[harmonic transition-state theory on rev-vdW-DF2] CH2C(O)CHCO + O → CHC(O)CHCO + OH reaction with all species adsorbed on Ru(10-11) (remark: this method missed its lab check on barriers): log10 of the forward reaction rate per site in s⁻¹ at unit coverages and 200 °C = -3.7, log10 of the forward reaction rate per site in s⁻¹ at unit coverages and 300 °C = -0.7, log10 of the forward reaction rate per site in s⁻¹ at unit coverages and 400 °C = 1.3, lg(k_rev/s⁻¹) at 300 °C, site-normalised, unit coverages = 4.7
[harmonic transition-state theory on RPBE//rev-vdW-DF2] CH2CHO* → CH2CH* + O* on Mo(110): log₁₀ of the forward rate constant kf (s⁻¹) at 200 °C = 7.1, log₁₀ of the forward rate constant kf (s⁻¹) at 300 °C = 8.2, log₁₀ of the forward rate constant kf (s⁻¹) at 400 °C = 9.0, lg(k_rev/s⁻¹) at 300 °C, site-normalised, unit coverages = -6.4